| formula | symmetry | theory | incompressibility [GPa] | lab value |
|---|---|---|---|---|
| aluminium | P-62m, No. 189 | r2SCAN | 86 | Al (Fm-3m): bulk modulus = 70 GPa (typical value) |
| MnPd5Ge | P4/mmm, No. 123 | r2SCAN | 158 | - |
| LaYAg2 | P4/mmm, No. 123 | r2SCAN | 63 | - |
| LaMgSb2 | P4/nmm, No. 129 | r2SCAN+rVV10 | 55 | - |
| Sr4Pt9Al13 | P-6m2, No. 187 | r2SCAN | 113 | - |
| C12H10Cl2N2O6 | P-1 | r2SCAN+rVV10 | 23 | - |
| NiRhPtZn | I-4m2, No. 119 | r2SCAN | 213 | - |
| CuMo3S4 | P-1, No. 2 | r2SCAN | 92 | - |
| Fe3OF5 | Pmn21, No. 31 | r2SCAN+U | 124 | - |
| Ag2Ga2TeSe3 | C2 | r2SCAN+rVV10 | 56 | - |
| Ta4Rh | I4/m | r2SCAN | 224 | - |
| La4SiBiTe2 | P2/m | r2SCAN+rVV10 | 58 | - |